{"compound": "amorphous phase of InGaZnO4 (270 K/ps quench)", "system": "Zn atom (with a share of the trapped electrons; neighbours O at 1.96, 2.03 and 2.26 Å; nearest metal Zn at 2.76 Å; 1.49 Å from the defect) at an O vacancy (charge 0; the missing O was bonded to 2 In and 2 Zn; nearest metals Zn at 1.5 Å, Zn at 1.9 Å, In at 1.9 Å, In at 2.4 Å and Ga at 3.5 Å)", "method": "HSE06 on r2SCAN geometries", "remark": "such values missed their lab check; a learned potential made the glass; the sign means little, as η is near 1", "nuclear quadrupole coupling constant C_Q of ⁶⁷Zn [MHz]": -17.5, "electric field gradient asymmetry parameter": 0.92}
{"compound": "single O-for-Si substitution in the terminating Co/Si plane of CoSi(100)", "system": "relaxed O position: off-site", "method": "rev-vdW-DF2", "O height above the topmost atoms of the clean surface [Å]": 0.59, "off-site displacement of O [Å]": 1.26, "minimum O–Co interatomic distance [Å]": 1.77, "O Bader charge [e]": -0.80, "max. host atom displacement [Å]": 0.15}
{"compound": "MgZn2-type LuOs2", "system": "DFT-r2SCAN optimised crystal structure", "method": "r²SCAN", "specific Sharvin conductance, (0001) plane [×10¹⁵ S/m²]": 0.926, "specific Sharvin conductance, (10-10) plane [×10¹⁵ S/m²]": 0.513, "specific Sharvin conductance, (11-20) plane [×10¹⁵ S/m²]": 0.523, "specific Sharvin conductance, (10-11) plane [×10¹⁵ S/m²]": 0.682}
{"compound": "clean (001) face of TiSi2 in the C54 structure", "system": "O atom (bonded to O, and to Si of the surface) of intact adsorbed O2, at a coverage of 0.64/nm²", "method": "PBEsol ΔSCF on r2SCAN+rVV10 geometries", "remark": "not checked against measurements; the thin slab distorts; the surface is metastable, as it has a lower form; at best metastable, as a reacted form is lower", "O 1s chemical shift from oxygen bonded to 2 H in the free H2O molecule, vacuum-referenced by adding the adsorbate-free surface's work function [eV]": -4.50}
{"compound": "otherwise H-passivated Si(001)-2×1 surface with non-rebonded SB steps", "system": "reaction SiH2CH3* + H* → SiH2* + CH4(g) (elimination from an adsorbed fragment; the group's CH3 leaves with the other site's H) at two neighbouring atoms of a step's edge (Si-SiH2CH3 and Si-H), 4.73 nm² simulation cell", "method": "r2SCAN+rVV10", "remark": "the path's product lies well above the lowest", "ΔZPE of reaction (to separated products) [eV]": -0.04}
{"compound": "HfCp(NMe2)3 adsorbed on amorphous HfO2 with 6.7 OH per nm²", "system": "coverage 0.84 per nm², reacted: split into HfC9H17N2 (on O) and C2H7N (with H from the surface, unbound), 1 Hf-N bond opened", "method": "rev-vdW-DF2//r2SCAN+rVV10", "remark": "not checked against measurements; one small patch, and a learned potential made the glass; other products may be lower", "reactive adsorption energy from the gas (negative if exothermic) [eV]": -1.77}
{"compound": "methylated a-SiO2 slab modeling SiOCH, bearing 2.8 Si-CH3 groups and 1.4 OH groups per nm²", "system": "thiophene adsorbed, 1.45 nm² periodic slab model", "method": "rev-vdW-DF2//r2SCAN+rVV10", "remark": "not checked against measurements; one patch of a glass that a learned potential made; the slab may have a lower form", "molecular E_ads, negative for exothermic adsorption [eV]": -0.51}
{"compound": "[Ti(C5H7NO4)(OH)2(H2O)] (solvent: water)", "system": "distorted octahedral, singlet, ligand bound by 1 amine N and 2 carboxyl O; ligand, in any protonation state: L-glutamate", "method": "B3LYP-D4/C-PCM with no outer waters", "harmonic wavenumber of the highest-frequency mode [cm⁻¹]": 3805}